First-principles data

At the DFT (r2SCAN) level, Hf15O32Re (No. 8) shows a formation energy from the elements of -3.51 eV/atom. At the r2SCANh level, In32O47S (No. 5) shows a formation energy from the elements of -1.79 eV/atom. According to DFT (r2SCAN), Cl6Li3Sc (No. 5) has a formation energy from the elements of -2.22 eV/atom. At the r2SCANh level, AsB15Cu16Se32 (No. 82) shows a formation energy from the elements of -0.20 eV/atom. According to DFT (r2SCAN), Ti4GeN2 (Cmcm) has a formation energy from the elements of -1.41 eV/atom. At the DFT (r2SCAN) level, Sr3In3Ga2 (Cmcm) shows a formation energy from the elements of -0.57 eV/atom. At the r2SCAN+rVV10 level, CdCs2Te2 (No. 72) shows a formation energy from the elements of -1.09 eV/atom. At the DFT (r2SCAN) level, Ru3Ta2 (No. 139) shows a formation energy from the elements of -0.31 eV/atom.